Calculated properties

At the PBE level, CdClCs2F3 (Immm) shows an average distance between each F atom and its closest neighbour of 2.286 Å.